Computed values

compound	symmetry	method	remark	result	observed
KScPdSn	No. 216	DFT-r2SCAN	-	mean atomic volume 21 Å3/atom	-
Hf4V2O11	No. 12	DFT-PBE	-	maximum local magnetic moment 1.42 μB; μ0M 0.00 T; E(lowest non-FM order) − E(FM) -3 meV per magnetic atom	-
CdFe2F6	No. 15	DFT-r2SCAN	-	D_calc 5.42 g/cm³; ΔE vs. competing phases 75 meV/atom; atomization energy per atom 4.08 eV/atom	-
TaOsBe	P-62m	DFT-r2SCAN	-	mean atomic volume 13 Å3/atom	-
Mn4Ta2O9	Cc	DFT-r2SCAN	-	heat of formation -2.5 eV/atom	-
Be(OH)F	No. 46	DFT-HSE06	-	calculated Eg^dir 7.83 eV	-
Ba2Cd(BO3)2	No. 12	r2SCANh	-	magnetic moment per atom 0.0 Bohr magnetons per atom	-
Na2CoO3	Cmc21	a study of an altermagnet's splitting in HSE06 (with r2SCAN's k-mesh correction)	from a coarse k-mesh	average altermagnetic spin splitting (HSE06) 0.029 eV	-
NaBi	No. 123	DFT-r2SCAN	-	D_calc 6.82 g/cm³; ΔE vs. competing phases -45 meV/atom; atomization energy per atom 2.07 eV/atom; density of states at the Fermi level 0.33 per eV per atom	density 6.65 g/cm³ (X-ray)
Cs2KVF6	I4/mmm	DFT-PBE	-	heat of formation -2.9 eV/atom	-
KAgO2	P21/c	r2SCAN+rVV10	-	heat of formation -0.7 eV/atom	-
La2MgH2	I4/mmm	r2SCAN+D3	-	mean atomic volume 22 Å3/atom	-